First-principles data

## LaRu3Si2 (space group P6/mmm)
r²SCAN results
absorption of a small sphere in water (400 to 700 nm): 12 μm²/μm³
absorption of a small sphere in water (700 to 1350 nm): 5.2 μm²/μm³

## Ag2Br3Rb (space group Cmcm, orthorhombic)
r2SCAN+rVV10 results
mean electron effective mass: 0.36 m_e

## Ga2LaPt2 (space group I4/mmm, tetragonal)
r²SCAN results
calculated band gap with spin-orbit coupling: 0.00 eV

## GaMoTi6 (space group P-6m2, hexagonal)
r²SCAN results
permittivity at 633 nm (ε1): -5.3
permittivity at 633 nm (ε2): 25